DFT results

Ti3Sn7O20 (Cmmm); r2SCANh; theoretical least direct gap 3.38 eV; theoretical band gap with spin-orbit coupling 3.38 eV; density 6.25 g/cm³; energy above competing phases 30 meV/atom
tetragonal barium ditelluride (I4/mcm); HSE06 hybrid DFT; theoretical least direct gap 1.95 eV; theoretical band gap with spin-orbit coupling 1.07 eV; density 5.56 g/cm³; energy above competing phases -19 meV/atom